First-principles data

[TASK on r2SCAN geometries] AlAs:Se (F-43m, N_Se = 3.4×10²⁰ cm⁻³, 1.56% of As sites), neutral dopants arranged periodically, fixed undoped r2SCAN cell, without spin-orbit interaction (remark: not checked against measurements): doped-to-undoped band velocity ratio at the Fermi surface, corrected for supercell band folding = 1.01, Bloch spectral weight of the unfolded band at the Fermi level E_F = 96 %, Se band character at E_F = 2.0 %, Fermi-surface band character from the original atom on the dopant site, before substitution = 0.7 %
[r2SCAN] Pb at the Cu(111)/β-Si₃N₄(0001) coincidence interface, on the most loosely packed Cu site, 0.50 nm²/solute, 9:1 matched surface cells, rotated 0°, Si₃N₄ strained by -0.3%/-0.3% (remark: not checked against measurements; an idealized interface, with no sites tried inside the Si3N4): energy change on moving the solute from a substitutional site in bulk Cu to the segregation site = -0.82 eV
[HSE06] α-quartz SiO2 [P3221], Zr on Si's site next to a vacancy of Si, net spin 0 μB at charge 0 and 1 μB at charge -1 (remark: a lower electronic state was found; one vibration describes it poorly; such values missed their lab check): dimensionless Huang–Rhys coupling constant S for the defect relaxing in charge state 0 from its charge -1 geometry = 67, accepting-mode phonon energy ħΩ for charge state 0, along the 0/-1 configuration coordinate = 35 meV, dimensionless Huang–Rhys coupling constant S for the defect relaxing in charge state -1 from its charge 0 geometry = 180, accepting-mode phonon energy ħΩ for charge state -1, along the 0/-1 configuration coordinate = 26 meV
[r2SCAN] a-In–Ga–Zn–O with cation ratio In:Ga:Zn = 3:2:1, O atom (bonded to 2 In and 1 Ga; 3.22 Å from the defect) at an O vacancy (charge 0; the missing O was bonded to 3 In; nearest metals In at 1.9 Å, In at 1.9 Å, In at 2.5 Å, In at 3.0 Å and Ga at 3.4 Å) (remark: such values missed their lab check; a learned potential made the glass): oxygen-17 quadrupolar coupling C_Q = -4.18 MHz, η_Q = 0.73
[r2SCAN+rVV10 on rev-vdW-DF2 geometries] clean Au(111) single-crystal surface, ordered monolayer of the alkyne C6H10 (R-C≡CH → RCC* + ½ H2, R = butyl), surface density 5.49 molecules per nm², 2 in each cell (remark: this kind of calculation missed its lab check; such changes were mostly too negative; without the herringbone reconstruction): WF shift vs. uncoated substrate = -2.24 eV
[rev-vdW-DF2] the reaction cod* → cyclo[CH2CH2CHCHCH2CHCHCH]* + H* on Al/Cu-terminated θ-CuAl2(101), cod: 1,5-cyclooctadiene (remark: this method missed its lab check): activation energy (E_a) relative to the adsorbed reactant state = 0.87 eV, apparent activation barrier, referenced to the gas-phase reactant = 0.20 eV
[r2SCAN] monoclinic HfO₂, interstitial iron (Feᵢ), total spin moment of 3 μB in the +3 charge state and 4 μB in the +2 charge state (remark: the spin is unsure; a lower electronic state was found; such barriers missed their lab check, and real ones can be far lower): Marcus electron-capture barrier, q = +3 = 0.75 eV
[HISS] anatase TiO2 [I41/amd], vacancy of Ti, net spin 1 μB at charge -1 and 0 μB at charge -2, in a metastable form at charge -1 (remark: one charge is never the lowest (negative U); such values missed their lab check): Franck–Condon energy E_FC in final charge state -1, from the ground-state geometry of initial charge state -2 = 1.94 eV, dimensionless Huang–Rhys coupling constant S for the defect relaxing in charge state -1 from its charge -2 geometry = 59, accepting-mode phonon energy ħΩ for charge state -1, along the -1/-2 configuration coordinate = 30 meV, Franck–Condon energy E_FC in final charge state -2, from the ground-state geometry of initial charge state -1 = 2.05 eV, dimensionless Huang–Rhys coupling constant S for the defect relaxing in charge state -2 from its charge -1 geometry = 37, accepting-mode phonon energy ħΩ for charge state -2, along the -1/-2 configuration coordinate = 53 meV
[HSE06] O vacancy near the interface of HfO2/SiO2 on Si(001) (model 2), 3.7 Å into the amorphous HfO2 from interface 3, the second interface of SiO2 with HfO2, at a site bonded to 3 Hf, Fermi level at the VBM of Si, against O2 molecules (remark: one site in one model; a lower structure may be missing; not checked against measurements): ΔE_f, charge state +2 = 3.70 eV
[G0W0@ωB97X-D3(BJ)//ωB97X-D3(BJ)] gaseous IrH2Cl2, name: dichlorodihydridoiridium (remark: not checked against measurements): negative of the energy of occupied level 13 relative to vacuum, counted from the highest, degenerate levels grouped = 14.3 eV, negative of the energy of occupied level 14 relative to vacuum, counted from the highest, degenerate levels grouped = 14.9 eV, negative of the energy of occupied level 15 relative to vacuum, counted from the highest, degenerate levels grouped = 14.9 eV, negative of the energy of occupied level 16 relative to vacuum, counted from the highest, degenerate levels grouped = 24.7 eV, negative of the energy of occupied level 17 relative to vacuum, counted from the highest, degenerate levels grouped = 25.2 eV
[r2SCAN on HSE06 geometries] diamond (C), substitutional mercury atom (HgC), charge +1, spin 3/2, about Td symmetry, nucleus: C with 3 C at 1.49 Å and 1 Hg at 1.94 Å, with the most spin, mean of 4 alike (remark: in a test radical the isotropic part was over 25% off the all-electron value): isotropic ¹³C hyperfine coupling constant = 27.9 MHz, dipolar part of the ¹³C hyperfine interaction, (A∥ − A_iso)/2 = 17.2 MHz
[DLPNO-CCSD(T)/CBS//B3LYP-D4 plus ωB97M-V/SMD solvation with no outer waters and a literature proton hydration energy] formation of neutral [Y(C₃H₂O₄)(OH)(H₂O)₄] and H⁺ from the [Y(C₃H₂O₄)(H₂O)₅]⁺ cation in water, ligand, in any protonation state: malonate (remark: the same calculation in ωB97M-V/SMD missed its lab check; the method's mean absolute error on like measurements is 4.4 log units): pK_a at 25 °C = 10.8
[ωB97X-D3(BJ)] Ta(CH₃)₃Cl₂ + CH₃OH → Ta(CH₃O)(CH₃)₃Cl + HCl protolysis transition state in the gas phase, singlet pathway: imaginary frequency ν‡ (absolute value) = 703 cm^-1, Hirshfeld charge of the first reactant fragment = -0.09 e
[HISS] O vacancy with 2 N in place of 2 O beside it near the interface of monoclinic HfO2(001) on amorphous SiO2, distance to interface 1 = 0.7 Å, in m-HfO₂ (remark: one site in one model; the defect moves or rebonds away from this site; includes a wider rearrangement of the stack; the same calculation in HSE06 missed its lab check): defect level (-1/-2) measured from the valence band edge of monoclinic HfO₂ = 5.62 eV
[r2SCAN] IrAl [Pm-3m], Mo migration by the vacancy mechanism, on Ir's site, paired with a vacancy of Ir (remark: a structure wasn't relaxed in its final electronic state): Bader atomic charge of molybdenum in the transition-state configuration = -1.93 e, m_Mo at the TS = 0 Bohr magnetons, transition-state relaxation volume = 4.3 Å3, d_min(Mo-Al) at the TS = 2.35 angstrom, d_min(Mo-Ir) at the TS = 2.98 angstrom
[harmonic transition-state theory on rev-vdW-DF2] reaction NiCp(NO)* → Ni(Cp)* + NO* on Si-terminated NiSi2(111) precovered with 5.2 I per nm², slab cell with a surface area of 1.15 nm² (remark: this method missed its lab check on clean surfaces' barriers; an adsorbed state may be short-lived; may be too fast, as any rise to the separated fragments isn't counted): log10(k_f/s⁻¹) at 200 °C = 8.0, log10(k_f/s⁻¹) at 300 °C = 9.0, log10(k_f/s⁻¹) at 400 °C = 9.7
[r2SCAN+rVV10//rev-vdW-DF2] CH₃O on MeCp-covered Rh(211) (MeCp coverage 1.7 nm⁻²), slab cell with a surface area of 1.78 nm² (remark: the same calculation in rev-vdW-DF2 missed its lab check on clean surfaces; the layer has a lower arrangement that the search missed; the slab's lower magnetic state isn't used; the clean surface's cell may differ in width): coverage-induced change in adsorption energy from the clean surface (positive if weaker) = 0.09 eV
[rev-vdW-DF2 with HSE06 band edges] ceria (CeO₂), interstitial platinum (Ptᵢ), chemical potentials referenced to the elemental phases (remark: a lower state may be missing; not checked against measurements): formation energy with the Fermi level at midgap = 3.53 eV, equilibrium charge state for a mid-gap Fermi level = 2 e
[r2SCAN with half a core hole] amorphous Ga₂O₃, O atom (of a hydroxyl; neighbours Ga at 1.90 Å (which has 5 O), Ga at 2.10 Å (6 O); H at 0.973 Å; 0.97 Å from the defect) at interstitial H (charge +1; as a hydroxyl; nearest metals Ga at 2.3 Å, Ga at 2.6 Å, Ga at 2.7 Å, Ga at 2.7 Å and Ga at 2.9 Å), broadened by 1 eV, energy scale aligned to the experimental peak of ZnO (remark: not checked against measurements; a learned potential made the glass): σ_peak (O K-edge absorption, 1st of 2 peaks) = 1.26 Mb, X-ray absorption cross-section σ at the 2nd of 2 O K-edge peaks = 1.43 Mb
[ωB97M-V/C-PCM//B3LYP-D4] Zr silicate Zr-O scission by HF with H₃O⁺ (aqueous, cluster model Zr(OH)₃-OSi(OH)₃), extra explicit H2O: 3, etchant: 1 mol/L, preassociated, pathway: metal binds incoming ligand first (remark: this method missed its lab check; includes the metal's uptake of water; the metal may hold too few waters; forms with a further bridge, which can be much lower, were left out): free energy of the second transition state (3 hydrogen transfers) with respect to the isolated reactants at 25 °C = -111.3 kJ mol⁻¹, G(TS3, Zr-O breaking) − ΣG(isolated reactants) at 25 °C = -86.3 kJ mol⁻¹
[rev-vdW-DF2//r2SCAN+rVV10] otherwise H-passivated 3C-SiC(001)-2×1, reaction AlCl3(g) → AlCl2* + Cl* (dissociative adsorption) at the two atoms of one dimer (bare Si and bare Si), in-plane supercell area 1.52 nm² (remark: r2SCAN+rVV10 missed its lab check on barriers; a higher saddle may lie on the way; the saddle covers only a later part of the step; the saddle covers only part of the step): reverse reaction barrier = 0.10 eV
[PBEsol on r2SCAN+rVV10 geometries] perovskite BaTiO3 with 2 Ca for Ba and 2 Zr for Ti in 8 formula units, one quasi-random cell, stress-free, space group Cm, pseudocubic axes a ≤ b ≤ c (remark: this method missed its lab check; its symmetry isn't settled): a-axis high-frequency permittivity ε_∞ = 5.55, clamped-ion permittivity along the b axis = 5.55, optical permittivity ε_∞ along c = 5.15
[HSE06 ΔSCF on r2SCAN+rVV10 geometries] hydroxylated wz-ZnO(0001) (5.6 μ-OH nm⁻²), surface Zn atom (bonded to 3 O, and to N of the adsorbate; 1.1 Å below the adsorbate-free surface's top heavy atom; one of 2 alike) beside intact adsorbed Hf(NMe2)4, adsorbate coverage of 0.92 per nm² (remark: its lab check passed, but had no case like this; the slab has an unscreened polarization field; the slab's own field lowers the top's lines by roughly 0.2 eV against the substrate's; its calibration, in a metal, may not carry over; a bond of the surface opens): Zn 2p3/2 BE (vs. E_vac of the adsorbate-free surface, one-point calibration to experiment) = 1024.17 eV
[one-shot HSE06 on r2SCAN+rVV10 orbitals and geometries] a free-standing (001) film of 6 cation layers cut from monoclinic (P21/c) ZrO2, 2×1 cell, bare, doped with 2 In for Zr and 1 O vacancy per 54 Å² cell, dopants in the middle layers (remark: not checked against measurements; the doped film is only metastable; the k-mesh can miss a band edge): ionization potential (IP) at the face with the higher vacuum level = 8.87 eV, depth of the valence band maximum below the lower of the two surface vacuum levels = 8.55 eV, EA (higher-vacuum-level surface) = 4.08 eV, electron affinity χ at the face with the lower vacuum level = 3.76 eV, computed band gap (counting any surface states) = 4.79 eV